crystal & space group & functional & remark & energy of mixing ΔE$_{mix}$ (reference states: FePt$_4$Ni$_3$ and FePt$_4$Co$_3$, both in space group P$\bar{4}$m2) [meV per atom] \\
\hline
FePt4Co2Ni & P-4m2 & WC & doubtful: it includes the strain energy of another functional's geometry & -1.665 \\